formula	symmetry	system	functional	remark	result	measured
Hf3PAs	Cmcm, No. 63	-	MS0	-	electronic density of states near the Fermi level (within about 0.4 eV) 0.520 states/eV per atom	-
CdZn3Se2Te2	Amm2, No. 38	Sb(Te) defect (next to 2 Cd and 2 Zn), 1 in 8	DFT (r2SCAN)	-	cell spin magnetic moment 1 μB; largest atomic spin magnetic moment 0.245 μB	-
MnPd4Zn3	Pmmm, No. 47	-	PET-OMat-S (machine-learned potential)	-	E_f -0.49 eV/atom	-
W4S3Te5	Cm, No. 8	-	rev-vdW-DF2	-	effective mass of electrons 0.47 m₀	-
B2 IrAl	-	Rh(Ir) defect, 1 in 16	DFT (r2SCAN)	-	substitution energy E_sub -0.29 eV	-
diphosphorus trisulfide (P2S3)	P21/c, No. 14	-	r2SCAN+D3(BJ)	-	E_f -0.25 eV/atom	P2S3 (phase not stated): formation enthalpy = -19.2 kcal/mol (relative to white phosphorus)
CaCdV2O7	C2, No. 5	-	MVS	doubtful	hole effective mass (harmonic mean over directions) 3.317 m₀	-
SrPdSb(100) surface	I41md, No. 109	9.0 Å film	hybrid DFT (HSE06)	doubtful: it includes the strain energy of another functional's geometry	surface energy per unit area 0.88 J/m2	-